Simulation summary

Crystal, Space group, Case, Functional, Remark, Result, observed
GaBP2, P3m1, -1% uniaxial strain along [0001], PET-MAD-S 1.6 (machine-learned potential), -, wavenumber of the lowest-lying optical phonon at the Brillouin zone centre (negative if imaginary) 133.3 1/cm, -
Ba1 O3 Ti1, Pm-3m, in the BaSnO3 lattice, DFT (PBEsol), -, bulk modulus K 108 GPa, "unstrained Ba1 O3 Ti1 (cubic perovskite, Pm-3m): bulk modulus = 200 GPa"
In2SSeTe, -, sheet, DFT (PBE), doubtful, work function φ 5.70 eV, -
Nb1 O4 W1, Cmmm, "(001) biaxial strain, ε∥ = +2.4%, ε⊥ = 0", DFT-LDA, -, density of states within about 0.2 eV of the Fermi energy 0.506 states/eV per atom, -
RbTlO, P4/nmm, -, revPBE+D3(BJ), doubtful: it relaxed to a cell whose proportions differ from the given one's by over 8%, CBM effective mass 0.87 m_0, -
Mo1 S4 W1, -, "isolated sheet, uniaxial strain of +2% in the sheet plane, transverse to the shortest primitive vector", PET-OMat-S (machine-learned potential), -, elastic strain energy 4.290 meV atom⁻¹; 2D uniaxial stress σ (positive in tension) 2.320 N/m, -
Hg4Zn4S7Se, P3m1, -3% uniaxial strain along [0001], PET-OMat-S (machine-learned potential), -, wavenumber of the lowest-lying optical phonon at the Brillouin zone centre (negative if imaginary) 18.53 1/cm, -
WMoN2, Pmm2, -1% uniaxial strain along [100], r2SCAN meta-GGA, -, longest N bond length in the first coordination shell 2.238 Å; mean strain normal to the load axis 0.225 %, -
Be2 Ca1 N2, P-3m1, -, PET-MAD-S 1.6 (machine-learned potential), -, Hill-averaged shear modulus GH 143.5 GPa; polycrystalline Young's modulus (Hill) 330.5 GPa; stiffness matrix element C11 307.4 GPa; stiffness matrix element C12 54.88 GPa; stiffness matrix element C13 71.88 GPa; stiffness matrix element C33 433.1 GPa, -
Ca1 O24 Sr7 Ti8, Pm-3m, "(111) biaxial strain, ε∥ = +1%, ε⊥ = 0", DFT (PBE), -, CBM effective mass 0.58 m_0, -
As1 Bi3 S1 Se1 Te4, -, isolated sheet, PBE0@PBE, -, calculated smallest direct gap 2.065 eV, -
C3 Pb1 Si2, P3m1, -, PET-OMat-S (machine-learned potential), -, formation enthalpy 0.54 eV/atom, -
MnHgSe2, Cm, -, SevenNet-0+D3(BJ) (machine-learned potential), -, V/N 27.1 Å³ per atom, -
In1 Se1, -, isolated sheet, DFT (PBE), -, wavenumber of the lowest-lying optical phonon at the Brillouin zone centre (negative if imaginary) 36.05 1/cm, -
Cs2Pb2I3Br3, Pmm2, -, DFT (PBEsol), -, hole eff. mass (directional harmonic avg.) 0.142 m_0, -
YScO3, P63/mmc, +1.2% biaxial strain in the (10-10) plane, DFT (PBE), -, V/N 13.9 Å³ per atom, -
Al8 Cu1 Ni6 Pt1, Pmmm, -, SevenNet-l3i5 (machine-learned potential), -, formation enthalpy -0.67 eV/atom, -
Ga9 In2 N12 Y1, P1, ε_biax = +3% in the (010) plane, MACE-MPA-0 (machine-learned potential), -, V/N 13.3 Å³ per atom, -
MgCu2-type CaAl2, -, under 2 GPa, CHGNet 0.3.0 (machine-learned potential), -, wavenumber of the lowest-lying optical phonon at the Brillouin zone centre (negative if imaginary) 115.2 1/cm, -
2H-SiGe, -, -, DFT-LDA, -, polycrystalline longitudinal sound velocity 6.390 km s⁻¹; aggregate shear-wave velocity VS 3.811 km s⁻¹; elastic-constant Debye temperature TD 455.8 K, -
Nb1 S7 Se1 W3, Pm, "(001) biaxial strain, ε∥ = +2%, ε⊥ = 0", PBE+D3(BJ), -, mean nearest-neighbor separation 2.435 Å; minimum first-shell coordination distance d_min of W 2.414 Å; longest W bond length in the first coordination shell 2.554 Å, -
hcp Au, -, ε_biax = -1.6% in the (11-20) plane, PET-OMat-S (machine-learned potential), -, wavenumber of the lowest-lying optical phonon at the Brillouin zone centre (negative if imaginary) 36.96 1/cm, -
LiLaO2, P4/mmm, -, PBE+D3(BJ), without LO-TO splitting, maximum zone-center phonon frequency (no LO-TO splitting) 466 1/cm, -
S4 Ta1 W1, P-6m2, -, rVV10, -, bulk modulus K 58 GPa, -
Si5C4Ge, Imm2, -, DFT (PBEsol), -, density of states within about 0.2 eV of the Fermi energy 0.092 states/eV per atom, -
3C-SiC, F-43m, -, PET-MAD-S 1.6 (machine-learned potential), -, formation enthalpy -0.34 eV/atom, "formation enthalpy = -66.9 kJ/mol (3C, 300 K)"
Ni2CuSn, F-43m, at 4.5 GPa, PBEsol+SOC, -, density of states within about 0.2 eV of the Fermi energy 0.541 states/eV per atom; mean magnitude of the group velocity on the Fermi surface 6.268 10⁵ m/s, -
Ga3AlO6, Cm, +1.6% uniaxial strain along [010], DFT (PBE), -, longest O bond length in the first coordination shell 2.119 Å; mean strain normal to the load axis -0.392 %, -
Be1 Pb1 S2, P4/mmm, -, PET-OMat-S (machine-learned potential), -, V/N 21.1 Å³ per atom, -
C1 Hf1 N2 Ta2, P-3m1, -, DFT (PBEsol), -, V/N 10.9 Å³ per atom, -
Al1 O4 P1, I-4, ε_biax = -0.75% in the (001) plane, optB88-vdW, -, hole eff. mass (directional harmonic avg.) 4.995 m_0, -
Hf1 N2 W1, P-6m2, shear strain of +3.38% between the [0001] and [11-20] directions, DFT (PBEsol), -, mean nearest-neighbor separation 2.150 Å; minimum first-shell coordination distance d_min of Hf 2.252 Å; longest Hf bond length in the first coordination shell 2.339 Å, -